First-principles data

r2SCAN+rVV10 predicts that C10H8N2O6V2Zn (space group #2) has a number of electrons in occupied 3d states per V atom of 2.9, a DOS-weighted average of E − E_VBM over occupied V 3d states of -3.47 eV, a number of electrons in occupied 2p states per C atom of 2.8, a DOS-weighted average of E − E_VBM over occupied C 2p states of -4.71 eV, a number of electrons in occupied 2p states per O atom of 4.8 and a DOS-weighted average of E − E_VBM over occupied O 2p states of -2.54 eV.
r²SCAN gives In10NiLa2 (space group #139) a number of electrons in occupied 5s states per In atom of 1.0, a DOS-weighted average of E − EF over occupied In 5s states of -6.23 eV, a number of electrons in occupied 5p states per In atom of 2.1 and a DOS-weighted average of E − EF over occupied In 5p states of -3.45 eV.
r²SCAN predicts that AuNi2La6 (space group #71) has a number of electrons in occupied 5d states per Au atom of 9.5 and a DOS-weighted average of E − EF over occupied Au 5d states of -4.79 eV.
r²SCAN predicts that NiPSe (space group P21/c) has a number of electrons in occupied 3d states per Ni atom of 8.7, a DOS-weighted average of E − EF over occupied Ni 3d states of -2.98 eV, a number of electrons in occupied 3p states per P atom of 3.4, a DOS-weighted average of E − EF over occupied P 3p states of -4.48 eV, a number of electrons in occupied 4p states per Se atom of 4.3 and a DOS-weighted average of E − EF over occupied Se 4p states of -4.54 eV.
r²SCAN gives In2Ag2Cu (space group #15) a number of electrons in occupied 3d states per Cu atom of 9.8, a DOS-weighted average of E − EF over occupied Cu 3d states of -3.09 eV, a number of electrons in occupied 4d states per Ag atom of 9.8, a DOS-weighted average of E − EF over occupied Ag 4d states of -5.29 eV, a number of electrons in occupied 5s states per In atom of 1.3 and a DOS-weighted average of E − EF over occupied In 5s states of -5.67 eV.
r²SCAN gives CuY2Ca (space group #123) a number of electrons in occupied 4d states per Y atom of 2.2, a DOS-weighted average of E − EF over occupied Y 4d states of -1.47 eV, a number of electrons in occupied 3d states per Cu atom of 9.7 and a DOS-weighted average of E − EF over occupied Cu 3d states of -3.27 eV.
r²SCAN predicts that Ru3MoY2 (space group #166) has a number of electrons in occupied 4d states per Y atom of 2.0, a DOS-weighted average of E − EF over occupied Y 4d states of -2.09 eV, a number of electrons in occupied 4d states per Mo atom of 5.1, a DOS-weighted average of E − EF over occupied Mo 4d states of -2.68 eV, a number of electrons in occupied 4d states per Ru atom of 7.3 and a DOS-weighted average of E − EF over occupied Ru 4d states of -2.31 eV.
r²SCAN predicts that AcLa4N5 (space group #71) has a number of electrons in occupied 5d states per La atom of 1.5, a DOS-weighted average of E − E_VBM over occupied La 5d states of -1.78 eV, a number of electrons in occupied 4f states per La atom of 0.2, a DOS-weighted average of E − E_VBM over occupied La 4f states of -1.34 eV, a number of electrons in occupied 6d states per Ac atom of 1.4 and a DOS-weighted average of E − E_VBM over occupied Ac 6d states of -1.83 eV.
r2SCAN+rVV10 gives SrLaAgTe2Se (space group Cmcm) a number of electrons in occupied 4d states per Ag atom of 9.8, a DOS-weighted average of E − E_VBM over occupied Ag 4d states of -4.11 eV, a number of electrons in occupied 5d states per La atom of 1.9, a number of electrons in occupied 4f states per La atom of 0.2, a DOS-weighted average of E − E_VBM over occupied La 4f states of -1.21 eV and a number of electrons in occupied 5s states per Te atom of 1.8.
r²SCAN predicts that In2TiHf3C2 (space group #156) has a number of electrons in occupied 5d states per Hf atom of 2.9, a DOS-weighted average of E − EF over occupied Hf 5d states of -2.78 eV, a number of electrons in occupied 3d states per Ti atom of 2.8, a DOS-weighted average of E − EF over occupied Ti 3d states of -2.11 eV, a number of electrons in occupied 5s states per In atom of 1.2 and a DOS-weighted average of E − EF over occupied In 5s states of -5.40 eV.
r²SCAN predicts that Co6Mn5Mo (space group #71) has a number of electrons in occupied 4d states per Mo atom of 5.4, a DOS-weighted average of E − EF over occupied Mo 4d states of -3.34 eV, a number of electrons in occupied 3d states per Mn atom of 5.7, a DOS-weighted average of E − EF over occupied Mn 3d states of -2.19 eV, a number of electrons in occupied 3d states per Co atom of 7.8 and a DOS-weighted average of E − EF over occupied Co 3d states of -2.03 eV.
r2SCAN+rVV10 predicts that Mg4Te3S (space group Pmn21) has a number of electrons in occupied 5s states per Te atom of 1.9, a DOS-weighted average of E − E_VBM over occupied Te 5s states of -9.81 eV, a number of electrons in occupied 5p states per Te atom of 5.4, a DOS-weighted average of E − E_VBM over occupied Te 5p states of -1.28 eV, a number of electrons in occupied 3p states per S atom of 5.4 and a DOS-weighted average of E − E_VBM over occupied S 3p states of -2.52 eV.